DFT results

Formula & System & Method & Remark & Thermochemical threshold E_th(0 K) [eV] \\
\hline
gas-phase ion-pair formation e⁻ + 1-C4F8 → CF2CFCF2CF2⁺ + F⁻ + e⁻ & parent molecule: octafluoro-1-butene & PBE0-D3(BJ)//ωB97X-D3(BJ) & not checked against measurements & 10.53 \\
dissociative electron ionisation of an isolated TiHCl molecule into TiH⁺, atomic chlorine and 2 outgoing electrons & - & ωB97M-V//ωB97X-D3(BJ) & not checked against measurements & 11.40 \\
the gas-phase dissociative ionization e⁻ + tBuOH → OtBu⁺ (rearranged) + H + 2 e⁻ & parent molecule: tert-butanol & B2GP-PLYP-D3(BJ)//ωB97X-D3(BJ) & this method's mean absolute error is over its lab check's limit & 10.23 \\
the gas-phase dissociative ionization e⁻ + 4-FC6H4NH2 → C6H5FN⁺ (SMILES [NH]c1ccc(F)cc1) + H + 2 e⁻ & parent molecule: 4-fluoroaniline & CCSD(T)//ωB97X-D3(BJ) & - & 11.69 \\
gas-phase dissociative ionization e⁻ + BHMe → BH⁺ + CH3 + 2 e⁻ & - & ωB97M-V//ωB97X-D3(BJ) & not checked against measurements & 13.30 \\
gas-phase dissociative ionization e⁻ + InMe2(NC4H8) → InMe2 + NC4H8⁺ (rearranged) + 2 e⁻ & ligand: pyrrolidino & r2SCAN-D4//ωB97X-D3(BJ) & not checked against measurements & 7.76 \\
the gas-phase dissociative electron attachment e⁻ + MoO2Cl(OEt) → MoO2(OEt)⁻ + Cl & - & ωB97M-V//ωB97X-D3(BJ) & not checked against measurements & 2.29 \\
reaction HfCl2(NH3)(g) + e⁻ → HfCl(NH3)(g) + Cl⁻(g) & - & r2SCAN-D4//ωB97X-D3(BJ) & not checked against measurements & 1.58 \\
gas-phase dissociative ionization e⁻ + c-Si6H12 → H11Si6⁺ (SMILES [SiH]1[SiH2][SiH2][SiH2][SiH2][SiH2]1) + H + 2 e⁻ & parent molecule: cyclohexasilane & ωB97M-V//ωB97X-D3(BJ) & not checked against measurements & 10.04 \\
the gas-phase dissociative ionization e⁻ + CoEt(CO)3 → CoEt(CO)2 + CO⁺ + 2 e⁻ & - & r2SCAN-D4//ωB97X-D3(BJ) & not checked against measurements & 15.25 \\
the gas-phase ion-pair formation e⁻ + C2F5 → CF3⁺ + CF2⁻ + e⁻ & parent molecule: pentafluoroethyl radical & CCSD(T)//ωB97X-D3(BJ) & not checked against measurements & 11.27 \\
gas-phase dissociative ionization e⁻ + AlH3(py) → AlH3 + pyridine⁺ + 2 e⁻ & py: pyridine & B2GP-PLYP-D3(BJ)//ωB97X-D3(BJ) & not checked against measurements & 10.39 \\
gas-phase ion-pair formation e⁻ + YMe2(OH) → YMe(OH)⁺ + CH3⁻ + e⁻ & - & ωB97M-V//ωB97X-D3(BJ) & not checked against measurements & 8.43 \\
gas-phase dissociative ionization e⁻ + AlCl2(NHtBu) → AlCl(NHtBu) + Cl⁺ + 2 e⁻ & - & ωB97M-V//ωB97X-D3(BJ) & not checked against measurements & 18.16 \\
gas-phase dissociative ionization e⁻ + NbCl4(SMe) → NbCl3(SMe)⁺ + Cl + 2 e⁻ & - & PBE0-D3(BJ)//ωB97X-D3(BJ) & not checked against measurements & 10.40 \\
gas-phase dissociative ionization e⁻ + Ta(NtBu)H → TaH + NtBu⁺ (rearranged) + 2 e⁻ & - & ωB97M-V//ωB97X-D3(BJ) & not checked against measurements; unsure, as CCSD(T) disagrees; a ground state's spin is unsure; spin-contaminated; lacks the spin-orbit correction & 11.97 \\